DFT results

Formula & Case & Functional & Remark & Harmonic wavenumber [cm⁻¹] & Harmonic frequency of the deuterated isotopologue (D replacing H) [cm⁻¹] \\
\hline
(101) surface of α-cristobalite SiO₂ with 4.9 Q³ silanols/nm² & band of the skeletal bend at CH bonded to two C and Hf (mixed with the skeletal bend at C bonded to three C and Hf; Hf-C stretch of CH bonded to two C and Hf; the 3rd highest in wavenumber of 3 such; one mode per cell) at the reacting site after the step O-H* + Hf(MeCp)2Me(OMe) → O-Hf(MeCp)Me(OMe)* + MeCpH, in-plane cell area of 1.6 nm² & r2SCAN+rVV10 & such values missed their lab check in r2SCAN+rVV10; the product may have lower forms & 357 & 328 \\